orthorhombic Ca3Pd3Sn (space group No. 63); r2SCAN meta-GGA; 4d-projected electron count per Pd site in the occupied bands 9.6; band center ε_4d − EF of occupied Pd states -3.03 eV; 5s-projected electron count per Sn site in the occupied bands 1.6; band center ε_5s − EF of occupied Sn states -7.56 eV; 5p-projected electron count per Sn site in the occupied bands 3.4; band center ε_5p − EF of occupied Sn states -2.64 eV
tetragonal CGaTi2V (space group No. 123); r2SCAN meta-GGA; 4p-projected electron count per Ga site in the occupied bands 2.7; band center ε_4p − EF of occupied Ga states -2.64 eV; 2p-projected electron count per C site in the occupied bands 3.4; band center ε_2p − EF of occupied C states -4.09 eV
A15 Nb3Pb; r2SCAN meta-GGA; 4d-projected electron count per Nb site in the occupied bands 4.3; band center ε_4d − EF of occupied Nb states -1.68 eV; 6s-projected electron count per Pb site in the occupied bands 1.3; band center ε_6s − EF of occupied Pb states -9.62 eV; 6p-projected electron count per Pb site in the occupied bands 2.8; band center ε_6p − EF of occupied Pb states -3.13 eV
Fr2ZnFe(CN)6 (space group Fm-3m); r2SCAN meta-GGA; 3d-projected electron count per Zn site in the occupied bands 10; centre of gravity of the occupied Zn 3d states with respect to the top of the valence band -4.75 eV; 3d-projected electron count per Fe site in the occupied bands 6.8; centre of gravity of the occupied Fe 3d states with respect to the top of the valence band -1.44 eV; 2p-projected electron count per C site in the occupied bands 2.5; centre of gravity of the occupied C 2p states with respect to the top of the valence band -3.94 eV
rhombohedral H12K2Pd3Pu (space group No. 166); r2SCAN meta-GGA; 4d-projected electron count per Pd site in the occupied bands 9.1; band center ε_4d − EF of occupied Pd states -4.17 eV; 1s-projected electron count per H site in the occupied bands 1.2; band center ε_1s − EF of occupied H states -5.05 eV
cubic Mg3Ni2Si (space group No. 227); r2SCAN meta-GGA; 3d-projected electron count per Ni site in the occupied bands 9.0; band center ε_3d − EF of occupied Ni states -2.03 eV; 3p-projected electron count per Si site in the occupied bands 3.6; band center ε_3p − EF of occupied Si states -4.11 eV
cubic AgCuGaMg (space group No. 216); r2SCAN meta-GGA; 3d-projected electron count per Cu site in the occupied bands 9.8; band center ε_3d − EF of occupied Cu states -3.41 eV; 4d-projected electron count per Ag site in the occupied bands 9.8; band center ε_4d − EF of occupied Ag states -5.94 eV; 4s-projected electron count per Ga site in the occupied bands 1.5; band center ε_4s − EF of occupied Ga states -6.95 eV
monoclinic C8H6O3W (space group No. 14); r2SCAN+rVV10; 5d-projected electron count per W site in the occupied bands 4.8; centre of gravity of the occupied W 5d states with respect to the top of the valence band -2.33 eV; 1s-projected electron count per H site in the occupied bands 0.7; centre of gravity of the occupied H 1s states with respect to the top of the valence band -5.82 eV; 2p-projected electron count per C site in the occupied bands 2.6; centre of gravity of the occupied C 2p states with respect to the top of the valence band -5.07 eV